C20H10I8O4 in P-1; TASK; directional harmonic mean hole mass ⟨1/mh*⟩⁻¹ 1.759 mₑ
scandium gallium yttrium nitride (ScGa2YN4) in Pmm2; HSE06+BSE; optical transition energy (median) 5.836 eV
ZrVCu2Pb4 intermetallic in P4mm; HSE; net magnetic moment μ 0.36 μB per atom
TaCoNiAl5 intermetallic in Pmm2, on the lattice of TaNbNiAl5; HSE; calculated band-gap energy 0.00 eV